{"formula": "gaseous WOBr⁺", "case": "triplet, cation of: bromooxotungsten", "xc": "PBE0-D3(BJ)//ωB97X-D3(BJ)", "remark": "the singlet is spin-contaminated, so the true gap is probably about twice this", "ΔE_elec(singlet − triplet) [eV]": 0.34}
{"formula": "gaseous Ru(NH2)2", "case": "name: diamidoruthenium", "xc": "B2GP-PLYP-D3(BJ)//ωB97X-D3(BJ)", "remark": "the singlet is spin-contaminated, so the true gap is probably about twice this; a ground state's spin is unsure", "ΔE_elec(singlet − triplet) [eV]": 0.26}
{"formula": "gaseous SbS⁻", "case": "triplet, anion of: antimony monosulfide", "xc": "B2GP-PLYP-D3(BJ)//ωB97X-D3(BJ)", "remark": "the singlet is spin-contaminated, so the true gap is probably about twice this", "ΔE_elec(singlet − triplet) [eV]": 0.22}
{"formula": "gaseous In(NMe3)⁻", "case": "triplet, anion of: (trimethylamine)indium", "xc": "r2SCAN-D4//ωB97X-D3(BJ)", "remark": "the singlet is spin-contaminated, so the true gap is probably about twice this; more diffuse functions might bind the anion more; the ion is at best metastable", "ΔE_elec(singlet − triplet) [eV]": 0.10}
{"formula": "gaseous P(OH)2⁻", "case": "triplet, in loosely held pieces, anion of: dihydroxophosphorus", "xc": "PBE0-D3(BJ)//ωB97X-D3(BJ)", "remark": "a ground state's spin is unsure", "ΔE_elec(singlet − triplet) [eV]": 0.28}
{"formula": "gaseous Ti(OiPr)⁺", "case": "triplet, cation of: isopropoxotitanium", "xc": "r2SCAN-D4//ωB97X-D3(BJ)", "remark": "the singlet is spin-contaminated, so the true gap is probably about twice this", "ΔE_elec(singlet − triplet) [eV]": 0.46}
{"formula": "gaseous V(OMe)2⁻", "case": "triplet, anion of: dimethoxovanadium", "xc": "PBE0-D3(BJ)//ωB97X-D3(BJ)", "remark": "the singlet is spin-contaminated, so the true gap is probably about twice this", "ΔE_elec(singlet − triplet) [eV]": 0.40}
{"formula": "gaseous MoF4Cl⁻", "case": "triplet, anion of: chlorotetrafluoromolybdenum", "xc": "B2GP-PLYP-D3(BJ)//ωB97X-D3(BJ)", "remark": "the singlet is spin-contaminated, so the true gap is probably about twice this", "ΔE_elec(singlet − triplet) [eV]": 0.42}
{"formula": "gaseous CrOCl3⁻", "case": "triplet, anion of: trichlorooxochromium", "xc": "ωB97M-V//ωB97X-D3(BJ)", "remark": "the singlet is spin-contaminated, so the true gap is probably about twice this", "ΔE_elec(singlet − triplet) [eV]": 0.51}
{"formula": "gaseous MoO2Br⁻", "case": "triplet, anion of: bromodioxomolybdenum", "xc": "PBE0-D3(BJ)//ωB97X-D3(BJ)", "remark": "the singlet is spin-contaminated, so the true gap may differ much; a ground state's spin is unsure", "ΔE_elec(singlet − triplet) [eV]": 0.14}
{"formula": "gaseous BiI2⁻", "case": "triplet, anion of: bismuth diiodide", "xc": "B2GP-PLYP-D3(BJ)//ωB97X-D3(BJ)", "ΔE_elec(singlet − triplet) [eV]": 0.21}
{"formula": "gaseous IrF6⁺", "case": "triplet, cation of: iridium hexafluoride", "xc": "r2SCAN-D4//ωB97X-D3(BJ)", "remark": "the singlet is spin-contaminated, so the true gap is probably about twice this", "ΔE_elec(singlet − triplet) [eV]": 0.20}
{"formula": "gaseous TiEtCl", "case": "name: chloro(ethyl)titanium", "xc": "ωB97M-V//ωB97X-D3(BJ)", "remark": "the singlet is spin-contaminated, so the true gap is probably about twice this", "ΔE_elec(singlet − triplet) [eV]": 0.32}
{"formula": "gaseous NbI3", "case": "name: niobium triiodide", "xc": "B2GP-PLYP-D3(BJ)//ωB97X-D3(BJ)", "remark": "the singlet is spin-contaminated, so the true gap is probably about twice this", "ΔE_elec(singlet − triplet) [eV]": 0.24}
{"formula": "gaseous RhCl(NH2)⁺", "case": "triplet, cation of: amidochlororhodium", "xc": "B2GP-PLYP-D3(BJ)//ωB97X-D3(BJ)", "remark": "the singlet is spin-contaminated, so the true gap is probably about twice this", "ΔE_elec(singlet − triplet) [eV]": 0.17}
{"formula": "gaseous TiCpCl", "case": "name: chloro(cyclopentadienyl)titanium", "xc": "PBE0-D3(BJ)//ωB97X-D3(BJ)", "remark": "the singlet is spin-contaminated, so the true gap is probably about twice this", "ΔE_elec(singlet − triplet) [eV]": 0.32}
{"formula": "gaseous Ti(NEt2)⁺", "case": "triplet, rearranged, cation of: (diethylamido)titanium", "xc": "r2SCAN-D4//ωB97X-D3(BJ)", "remark": "the singlet is spin-contaminated, so the true gap is probably about twice this", "ΔE_elec(singlet − triplet) [eV]": 0.44}
{"formula": "gaseous MoCl4(NCMe)2", "case": "name: bis(acetonitrile)tetrachloromolybdenum", "xc": "B2GP-PLYP-D3(BJ)//ωB97X-D3(BJ)", "remark": "the singlet is spin-contaminated, so the true gap is probably about twice this", "ΔE_elec(singlet − triplet) [eV]": 0.32}
{"formula": "gaseous MoCl4(OH)⁻", "case": "triplet, anion of: tetrachloro(hydroxo)molybdenum", "xc": "B2GP-PLYP-D3(BJ)//ωB97X-D3(BJ)", "remark": "the singlet is spin-contaminated, so the true gap is probably about twice this", "ΔE_elec(singlet − triplet) [eV]": 0.38}
{"formula": "gaseous ZrMe(OMe)", "case": "name: methoxo(methyl)zirconium", "xc": "PBE0-D3(BJ)//ωB97X-D3(BJ)", "remark": "the singlet is spin-contaminated, so the true gap may differ much; a ground state's spin is unsure", "ΔE_elec(singlet − triplet) [eV]": 0.06}
{"formula": "gaseous SeO", "case": "name: selenium monoxide", "xc": "r2SCAN-D4//ωB97X-D3(BJ)", "remark": "the singlet is spin-contaminated, so the true gap is probably about twice this", "ΔE_elec(singlet − triplet) [eV]": 0.34}
{"formula": "gaseous RhCl(OH)⁺", "case": "triplet, cation of: chloro(hydroxo)rhodium", "xc": "r2SCAN-D4//ωB97X-D3(BJ)", "remark": "the singlet is spin-contaminated, so the true gap may differ much", "ΔE_elec(singlet − triplet) [eV]": 0.17}
{"formula": "gaseous RhBr", "case": "name: rhodium monobromide", "xc": "ωB97M-V//ωB97X-D3(BJ)", "remark": "the singlet is spin-contaminated, so the true gap is probably about twice this", "ΔE_elec(singlet − triplet) [eV]": 0.28}
{"formula": "gaseous RuI(CO)⁺", "case": "triplet, cation of: carbonyliodoruthenium", "xc": "PBE0-D3(BJ)//ωB97X-D3(BJ)", "remark": "the singlet is spin-contaminated, so the true gap is probably about twice this", "ΔE_elec(singlet − triplet) [eV]": 0.25}
{"formula": "gaseous MoCl4(OMe)⁻", "case": "triplet, anion of: tetrachloro(methoxo)molybdenum", "xc": "PBE0-D3(BJ)//ωB97X-D3(BJ)", "remark": "the singlet is spin-contaminated, so the true gap is probably about twice this", "ΔE_elec(singlet − triplet) [eV]": 0.36}
{"formula": "gaseous Ru(CO)(N2)", "case": "name: carbonyl(dinitrogen)ruthenium", "xc": "ωB97M-V//ωB97X-D3(BJ)", "remark": "the singlet is spin-contaminated, so the true gap is probably about twice this", "ΔE_elec(singlet − triplet) [eV]": 0.30}
{"formula": "gaseous WMe5⁻", "case": "triplet, anion of: pentamethyltungsten", "xc": "ωB97M-V//ωB97X-D3(BJ)", "remark": "the singlet is spin-contaminated, so the true gap is probably about twice this", "ΔE_elec(singlet − triplet) [eV]": 0.37}
{"formula": "gaseous Ir(O2CH)2⁺", "case": "triplet, cation of: bis(formato)iridium", "xc": "ωB97M-V//ωB97X-D3(BJ)", "remark": "the singlet is spin-contaminated, so the true gap is probably about twice this", "ΔE_elec(singlet − triplet) [eV]": 0.24}
{"formula": "gaseous Se(OH)⁺", "case": "triplet, cation of: hydroxoselenium", "xc": "r2SCAN-D4//ωB97X-D3(BJ)", "remark": "the singlet is spin-contaminated, so the true gap is probably about twice this", "ΔE_elec(singlet − triplet) [eV]": 0.30}
{"formula": "gaseous Zr(OtBu)⁻", "case": "triplet, anion of: (tert-butoxo)zirconium", "xc": "B2GP-PLYP-D3(BJ)//ωB97X-D3(BJ)", "remark": "the singlet is spin-contaminated, so the true gap is probably about twice this; spin-contaminated", "ΔE_elec(singlet − triplet) [eV]": 0.22}
{"formula": "gaseous Ru(CNMe)", "case": "name: (methyl isocyanide)ruthenium", "xc": "r2SCAN-D4//ωB97X-D3(BJ)", "remark": "the singlet is spin-contaminated, so the true gap is probably about twice this", "ΔE_elec(singlet − triplet) [eV]": 0.36}
{"formula": "gaseous WF4Cl⁻", "case": "triplet, anion of: chlorotetrafluorotungsten", "xc": "ωB97M-V//ωB97X-D3(BJ)", "remark": "the singlet is spin-contaminated, so the true gap is probably about twice this", "ΔE_elec(singlet − triplet) [eV]": 0.44}